{"formula": "In3MoPt12", "sg": "P4/mmm", "case": "neutral Pt monovacancy (site 2 of 5), supercell of 32 atoms", "xc": "DFT-PBEsol", "mean density of states in a window of roughly ±0.4 eV centred on EF [states/eV per atom]": 0.632}